Simulation summary

pristine copper (111) substrate, O atom (bonded to C and Ti) of intact adsorbed Ti(OiPr)4, surface concentration Γ = 0.67 nm⁻²
functional: r2SCAN on r2SCAN+rVV10 geometries
remark: the hole is probably overscreened in this small cell; a charge-transfer final state, so the main line may lie higher
Bader charge of O (with the core hole, counting its charge): -0.71 e
adsorbate's gain of Bader electrons with the core hole (which overstates the charge transfer): 0.65

amorphous In-Zn oxide (In:Zn = 1:2), O atom (bonded to 4 In; 3.72 Å from the defect) at interstitial H (charge -1; as H on metal; nearest metals Zn at 1.8 Å, In at 1.9 Å, In at 2.3 Å, Zn at 2.8 Å and Zn at 3.2 Å)
functional: HSE06 on r2SCAN geometries
remark: such values missed their lab check; a learned potential made the glass; usually not the lowest form at this charge; includes a lasting rearrangement of the glass
quadrupole coupling C_Q of ¹⁷O: -0.66 MHz

CH₃OH(a) → CH₃O(a) + H(a) on Ti₅Si₃(0001)-Si/Ti
functional: r2SCAN+rVV10//rev-vdW-DF2
remark: not checked against measurements; run without spin, with rev-vdW-DF2's change with spin added; the program warned about an electronic state
reaction energy (each species adsorbed separately): -3.02 eV

bare Ta(110), Si atom (in SiH; bonded to H, and to 4 Ta of the surface) of reacted SiH2Cl2 (split into SiH (on Ta), H (on Ta) and 2 × Cl (on Ta)), coverage 0.81 per nm²
functional: r2SCAN ΔSCF on r2SCAN+rVV10 geometries
remark: its lab check passed, but had no case like this; other products may be lower
core-level Si 2p3/2 binding energy (from the Fermi level, calibrated to one measured line): 98.12 eV

electron-attachment-induced CO loss from gas-phase Mn(CO)₄ giving Mn(CO)₃⁻
functional: CCSD(T)//ωB97X-D3(BJ)
remark: not checked against measurements; some of this molecule's thresholds have a large triples correction; a ground state's spin is unsure
thermochemical threshold energy at 0 K: 0.14 eV

cubic diamond (C), gold at a substitutional site, charge -1, spin 1, about C3v symmetry, nucleus: C with 4 C at 1.48 to 1.57 Å, 2.55 Å from the atom with the most spin, mean of 3 alike
functional: HSE06
principal ¹³C hyperfine value (smallest in size): 4.42 MHz
principal ¹³C hyperfine value (middle in size): 4.80 MHz
principal ¹³C hyperfine value (largest in size): 6.82 MHz
core-polarization part of the isotropic ¹³C hyperfine coupling: -0.32 MHz

β-Si₃N₄ (space group #176), substitutional potassium impurity at the silicon site, q = -3, K relaxed off-site to a vacancy–interstitial-like geometry, no electron–phonon scattering, defect density 1e20 cm⁻³
functional: PBEsol (partly with r2SCAN force constants) + T-matrix and Boltzmann transport
remark: the same calculation in r2SCAN missed its lab check on dopants that give free carriers; the defect's scattering is probably a little low; this method makes the pure crystal's conductivity far too high; rough, as a distortion around the defect is nearly unstable
mean phonon-defect scattering rate from the force-constant change alone (2 THz): 2.0 ns⁻¹
mean phonon-defect scattering rate from the force-constant change alone (3 THz): 76 ns⁻¹
mean phonon-defect scattering rate from the force-constant change alone (4 THz): 33 ns⁻¹
mean phonon-defect scattering rate from the force-constant change alone (6 THz): 200 ns⁻¹
mean phonon-defect scattering rate from the force-constant change alone (8 THz): 250 ns⁻¹
mean phonon-defect scattering rate from the force-constant change alone (12 THz): 210 ns⁻¹

perovskite BaTiO₃ with 1 Ti replaced by Y and 1 O by F in a supercell of 8 formula units, most stable configuration found, fully relaxed, P1 symmetry, pseudocubic a ≤ b ≤ c, clamped single-domain values at 0 K
functional: LDA
remark: the same calculation in r2SCAN+rVV10 missed its lab check; the cell is polar, so this may be a frozen ferroelectric's response
lowest principal static permittivity: 28.6
highest principal static permittivity: 57.8

solution-phase (water) cleavage of Ge-H in cluster Ge(GeH₃)₃-H representing Ge, by H2O aided by NH₃, direct mechanism with no adduct intermediate, 3 additional explicit waters, etchant concentration 1 mol/L
functional: LC-ωPBE-D3(BJ)/SMD//B3LYP-D4
remark: this method missed its lab check; the change with temperature is unreliable; ωB97M-V's barriers for Ge and SiGe are far above those from measured etch rates
log10 of the Eyring rate per bond in s⁻¹ (80 °C, 1 mol/L of etchant): -10.4

regular near-interface Hf-O bond for (100)-oriented orthorhombic Hf₀.₅Zr₀.₅O₂ on amorphous Al₂O₃, 0.0 Å into the amorphous Al2O3 from interface 1, total charge 0, reaction: among the atoms of Hf-O + H2O, a step that breaks Al-O, Al-O, Al-O and O-H and forms Zr-O, Hf-O, Al-O, Al-O, Al-O and O-H
functional: RPBE
remark: one path at one site in one model; a more direct path may be much lower; not checked against measurements
forward barrier: 1.34 eV
reverse barrier: 0.97 eV

zinc-blende AlP (space group #216), substitutional bismuth impurity at the aluminum site, μi = μi(pure element) for every species
functional: r2SCAN with HSE06 band edges
remark: not checked against measurements
formation energy with Fermi level in mid gap: 3.11 eV
most stable charge with Fermi level in mid gap: 1 e

monoclinic ZrO₂, substitutional gold impurity at the zirconium site, total spin moment of 1 μB in the -4 charge state and 0 μB in the -5 charge state
functional: HSE06
remark: it has rearranged away from the named sites; one charge is never the lowest (negative U); an unsure charge correction
mass-weighted displacement ΔQ between the charge states (-4/-5): 4.87 amu^½ Å
largest displacement of an atom between the charge states (-4/-5): 0.43 Å

HF-treated MoO₃(010) (alpha phase, bare before treatment, 5.4 molecules adsorbed per nm²), surface unit cell of 1.29 nm²
functional: r2SCAN+rVV10
remark: a rebuilt layer, which a real surface needn't reach; from a provisional projection; the slab may be too thin
mean ICOHP of the intact back bonds to Mo before the modification (surface O bonded to 1 H of the added atoms): -5.21 eV
mean ICOHP of the intact back bonds to Mo after the modification (surface O bonded to 1 H of the added atoms): -4.96 eV

monoclinic HfO₂ (space group #14), complex of a substitutional titanium impurity at the hafnium site and a substitutional barium impurity at the hafnium site, charge -1, spin 1/2, about C1 symmetry, nucleus: Hf with 7 O at 2.01 to 2.32 Å, 2.11 Å from the atom with the most spin
functional: HSE06
remark: this charge is never the stable one; the isotropic part lacks core polarization
isotropic ¹⁷⁷Hf hyperfine coupling a: -13.9 MHz
axial ¹⁷⁷Hf hyperfine coupling b (A∥ = a + 2b): -0.51 MHz

the reaction [CuI]3(g) → 3 CuI(s)
functional: r2SCAN+rVV10//rev-vdW-DF2
remark: this method missed its lab check, putting depositions too far uphill
electronic reaction energy: -2.12 eV
reaction free energy with each gas at 1 bar (200 °C): -1.21 eV
reaction free energy with each gas at 1 bar (300 °C): -1.03 eV
reaction free energy with each gas at 1 bar (400 °C): -0.86 eV

a-GaZnO (Ga:Zn = 5:1), Ga atom (bonded to 4 O at 1.83 to 1.89 Å), pristine, quenched model 6
functional: r2SCAN with semicore states
remark: such values missed their lab check; a learned potential made the glass
quadrupole coupling C_Q of ⁷¹Ga: 29.7 MHz

α-Al2O3 (space group R-3c), interstitial Al, net spin 0 μB at charge +3 and 1 μB at charge +2
functional: HISS + one-dimensional multiphonon theory with HSE06 coupling
remark: one charge is never the lowest (negative U); from an extrapolated curve; other routes probably dominate; such values missed their lab check badly, and real capture can be far faster
direct multiphonon capture cross-section at 300 K (electron capture at charge +3): 1.6e-14 cm²

HBr* on Al₃Ti(110) (Al-terminated) with 8.6 Br per nm² pre-adsorbed, 1.4 nm² surface supercell
functional: rev-vdW-DF2
remark: this method missed its lab check on clean surfaces; the surface itself rearranges; the layer rearranges into a lower form than its reference; the layer has a lower arrangement that the search missed; may include a further rebuilding of the surface
adsorption energy (negative if bound): -0.24 eV
change in adsorption energy from the clean surface (positive if weaker): 0.04 eV

amorphous In-Ga-Zn oxide (In:Ga:Zn = 1:3:6), O atom (bonded to 1 In and 3 Zn; 2.65 Å from the defect) at an O vacancy holding two H (charge +2; as one H on metal and a hydroxyl; the missing O was bonded to 3 In and 1 Zn; nearest metals In at 2.2 Å, In at 2.4 Å, Zn at 2.5 Å, In at 3.1 Å and In at 3.2 Å)
functional: HSE06 on r2SCAN geometries
remark: such values missed their lab check; a learned potential made the glass
quadrupole coupling C_Q of ¹⁷O: -2.53 MHz

amorphous SiO₂ terminated with 2.1 OSiMe3 and 2.1 OH per nm², B atom (in BCl2; bonded to 2 Cl, and to C of the surface) of reacted BCl3 (split into CH3BCl2 (with CH3 from the slab, with no bond to the surface) and Cl (on Si)), surface concentration Γ = 0.69 nm⁻²
functional: PBEsol ΔSCF on r2SCAN+rVV10 geometries
remark: not checked against measurements; one small patch, and a learned potential made the glass; the surface is metastable, as it has a lower form; other products may be lower
core-level B 1s binding-energy shift (relative to B bonded to 3 Cl in gaseous BCl3): -2.48 eV

c-BN, substitutional iron impurity at the boron site, M_tot = 0 μ_B at q = +1, M_tot = 1 μ_B at q = 0, metastable state at q = 0
functional: HISS
remark: a lower electronic state was found
mass-weighted displacement ΔQ between the charge states (+1/0): 0.88 amu^½ Å
largest displacement of an atom between the charge states (+1/0): 0.10 Å

Cl_O in amorphous In-Zn oxide (In:Zn = 1:3), relative to half a molecule each of Cl₂ and O₂, electron chemical potential at the CBM, O site with original nearest neighbours Zn at 1.92, 2.15 Å and In at 2.17, 2.43 Å
functional: r2SCAN
remark: a learned potential made the glass; not checked against measurements; one site in one model; includes a lasting rearrangement of the glass
formation energy (charge +1): 0.98 eV

TaN (space group #187), (10-10) cleavage with Ru replacing Ta atoms at the fracture plane, WC prototype, Ru coverage 2.95 nm⁻², i.e. 1 Ru per 4 primitive in-plane cells, charge-neutral supercell, cut through an interplanar gap of 1.70 Å, one face N-terminated and the other Ta-terminated
functional: r2SCAN
remark: r2SCAN probably overstates the clean faces' magnetism
traction (at a rigid opening of 0.25 Å): 42.0 GPa
traction (at a rigid opening of 0.45 Å): 51.1 GPa
traction (at a rigid opening of 0.65 Å): 46.7 GPa
traction (at a rigid opening of 0.9 Å): 36.8 GPa
traction (at a rigid opening of 1.4 Å): 12.8 GPa
traction (at a rigid opening of 2.2 Å): 2.84 GPa

reaction TiCpCl3* → TiCpCl2* + Cl* on Al-terminated γ-TiAl(110) precovered with 17.5 Al per nm², 1.37 nm² surface supercell
functional: harmonic transition-state theory on RPBE//rev-vdW-DF2
remark: an adsorbed state may be short-lived; may be too fast, as any rise to the separated fragments isn't counted
log10 of the forward rate constant in s⁻¹ (200 °C): 11.3
log10 of the forward rate constant in s⁻¹ (300 °C): 11.5
log10 of the forward rate constant in s⁻¹ (400 °C): 11.6